Formula, Space group, Method, Bulk modulus B0 [GPa]
MgLaYAg, "P4mm, tetragonal", SevenNet-0 (machine-learned potential), 42
Ni3CuSn3, "Cm, monoclinic", MACE-MPA-0 (machine-learned potential), 95
Ir5ZnAl4, P4/mmm, PET-OMat-S (machine-learned potential), 222
Ba2TiSnO6, "Fm-3m, cubic", PET-OMat-S (machine-learned potential), 145
La2AuGe, "P4/mmm, tetragonal", MACE-MPA-0 (machine-learned potential), 62
W4Ir5Zn, "P4/mmm, tetragonal", MACE-MPA-0 (machine-learned potential), 309
ZrTa2WC4, C2/m, PET-OMat-S (machine-learned potential), 300
NaLiZnSe2, C2/m, SevenNet-0 (machine-learned potential), 22
NiCu2Zn3, "P4/mmm, tetragonal", PBEsol, 146
In2SnO5, "Cmcm, orthorhombic", MACE-MPA-0+D3(BJ) (machine-learned potential), 142
RuIr2NiAl4, "P4mm, tetragonal", MACE-MPA-0 (machine-learned potential), 219
Cd3HgS2Se2, R3m, PET-MAD-S 1.6+D3(BJ) (machine-learned potential), 54
Ag8Sn, I4/mmm, PET-OMat-S (machine-learned potential), 82
ordered Al0.75Ga0.25N, "I-42m, tetragonal", r²SCAN, 208
Zr6In2N, "Fm-3m, cubic", PET-OMAD-S (machine-learned potential), 114
Mg2Pd4Sn3, C2/m, PBEsol, 108